Simulation summary

PtHgCl6 (C2/m); r2SCAN+D3(BJ); heat of formation: -0.69 eV atom⁻¹
ScRbGeCl6 (P312); r²SCAN; heat of formation: -1.90 eV atom⁻¹
SnHgAg2Se2Te2 (Fmm2); GGA-PBEsol; heat of formation: -0.14 eV atom⁻¹
Heusler TiCu2In (Fm-3m); r2SCAN-L; heat of formation: -0.12 eV atom⁻¹
Zr6CoIn2 (P-62m); GGA-PBEsol; heat of formation: -0.30 eV atom⁻¹
Bi2Hf3 (R-3m); GGA-PBEsol; heat of formation: -0.16 eV atom⁻¹
CuCo2Hf (P4/mmm); DFT-LDA; heat of formation: -0.26 eV atom⁻¹
InGa3N3As (P3m1); SCAN+rVV10 (remark: doubtful: the cell isn't fully relaxed); heat of formation: -0.20 eV atom⁻¹
AlRhIrTi (I-4m2); HSE; heat of formation: -1.24 eV atom⁻¹
SnCsSbBr6 (P312); GGA-PBEsol; heat of formation: -1.08 eV atom⁻¹
Cd5STe4 (I-4m2); LAK; heat of formation: -0.66 eV atom⁻¹
SnAlV4C2 (P-6m2); HSE; heat of formation: -0.51 eV atom⁻¹
InZr4Sc (Cmmm); optPBE-vdW; heat of formation: -0.15 eV atom⁻¹
In2Pt2B (Immm); r2SCAN+SOC (remark: doubtful: it includes the strain energy of another functional's geometry); heat of formation: -0.22 eV atom⁻¹
SnTi2S6 (P-3m1); DFT-LDA (remark: doubtful: it includes the strain energy of another functional's geometry); heat of formation: -1.11 eV atom⁻¹
AlCu2BSe4 (I-4); DFT-LDA; heat of formation: -0.36 eV atom⁻¹